First-principles data

HgZn₂SeTe₂ (Imm2)
functional: rSCAN
calculated smallest direct gap: 0.645 eV

Rb₂AuCuS₂ (C2/m)
functional: B1WC
calculated smallest direct gap: 2.555 eV

Al₅P₄Sb (R3m), +0.5% biaxial strain in the (0001) plane
functional: MGGAC
calculated smallest direct gap: 1.740 eV

CdCN2 (R-3m), +1% biaxial strain in the (0001) plane, other dimensions held
functional: r2SCAN
calculated smallest direct gap: 2.717 eV

In₄GaAsSb₄ (Imm2), -2.4% biaxial strain in the (001) plane
functional: HSE06
calculated smallest direct gap: 0.230 eV

Na₂YBiTe₄ (P2/m), +2% biaxial strain in the (100) plane, other dimensions held
functional: mTASK
calculated smallest direct gap: 2.532 eV

Ca4Ta2O9 (P63/m)
functional: HSE06
calculated smallest direct gap: 6.346 eV

AlP (P42/mnm), on the lattice of AlAs
functional: GW (G0W0@LDA)
calculated smallest direct gap: 2.601 eV
experiment: unstrained AlP (F-43m): smallest direct gap 3.6 eV (298 K)